Al replacing Si at the (111) twin boundary in NiSi with the MnP structure, Si substitutional site, 1.1 Å off the boundary plane, 1 solute/1.14 nm² by r2SCAN (remark: not checked against measurements) → segregation energy from a substitutional site in bulk NiSi (negative if bound) 0.43 eV
an O vacancy with added H near the interface of amorphous SiO2 on amorphous InGaZnO4, 2.2 Å into the amorphous InGaZnO4 from interface 2 by HSE06 (remark: one site in one model; includes a wider rearrangement of the stack; an unsure charge correction; a lower structure may be missing; the passivant doesn't stay bonded at the defect; not checked against measurements) → binding energy (positive if bound) relative to interstitial H 6.0 Å into the amorphous InGaZnO4 (Fermi level at the VBM of amorphous InGaZnO4) 0.51 eV, binding energy (positive if bound) relative to interstitial H 6.0 Å into the amorphous InGaZnO4 (Fermi level at the CBM of amorphous InGaZnO4) 0.51 eV